Computed values

crystal  space group  system  method  remark  E_form [eV]
Ga5Al3Sb8  Amm2  neutral Ga vacancy (site 2 of 3), 32-atom cell, from the pure elements  r2SCAN+D4  doubtful  2.61
trigonal Ag6Mo2O7F3Cl  P3m1  neutral missing O atom (site 1 of 3), 38-atom supercell, referenced to the pure elements  DFT (LDA)  doubtful: it includes the strain energy of another functional's geometry  3.32
tetragonal Ni9CuSi2  P4/mmm  neutral missing Ni atom (site 2 of 4), 48-atom supercell, referenced to the pure elements  DFT-PBEsol  -  1.59
monoclinic Li2ThTl2S4  C2/m  neutral antisite Li on the Th sublattice, 36-atom supercell, referenced to the pure elements  MACE-MPA-0 (machine-learned potential)  -  6.22
Sn3Ge2Se10  P-3m1  neutral Ge-on-Se antisite (site 5 of 5), 45-atom cell, from the pure elements  hybrid DFT (HSE06)  doubtful: it includes the strain energy of another functional's geometry  -0.70
rhombohedral RbNa2Au3Bi2  R-3m  neutral missing Na atom, 32-atom supercell, referenced to the pure elements  PBEsol+D3(BJ)  doubtful: it includes the strain energy of another functional's geometry  1.52
IrCu2Al9  P4/mmm  neutral Ir vacancy, 48-atom cell, from the pure elements  AM05  doubtful: it includes the strain energy of another functional's geometry  2.61
W2V2S7Se  Cm  neutral W vacancy (next to 5 S and 1 Se), 24-atom cell, from the pure elements  DFT (LDA)  doubtful: it includes the strain energy of another functional's geometry  5.70
monoclinic Cd2Zn2STe3  Pm  neutral antisite Te on the S sublattice, 32-atom supercell, referenced to the pure elements  hybrid DFT (HSE06)  doubtful: it includes the strain energy of another functional's geometry  0.57
tetragonal LaZnGa3  I4mm  neutral antisite Ga on the Zn sublattice, 25-atom supercell, referenced to the pure elements  hybrid DFT (HSE06)  doubtful: it includes the strain energy of another functional's geometry  0.07
Zn5SSe2Te2  Cm  neutral Zn vacancy (next to 1 Se and 3 Te), 30-atom cell, from the pure elements  DFT (LDA)  doubtful: it includes the strain energy of another functional's geometry  2.57
hexagonal Mn4AuC2As  P-6m2  neutral missing C atom, 32-atom supercell, referenced to the pure elements  r2SCAN+rVV10  -  0.56
Ta2NbMoCo12  C2  neutral Ta vacancy, 32-atom cell, from the pure elements  MACE-MPA-0 (machine-learned potential)  -  3.93
cubic MgPtNiAl  F-43m  neutral antisite Al on the Ni sublattice, 32-atom supercell, referenced to the pure elements  hybrid DFT (HSE06)  doubtful: it includes the strain energy of another functional's geometry  0.74
tetragonal ZrRhPdAl  I-4m2  neutral missing Zr atom, 32-atom supercell, referenced to the pure elements  DFT-PBEsol  -  2.59
tetragonal Al6PAs5  P-4m2  neutral antisite As on the Al sublattice (site 2 of 3), 48-atom supercell, referenced to the pure elements  DFT-PBEsol  -  2.23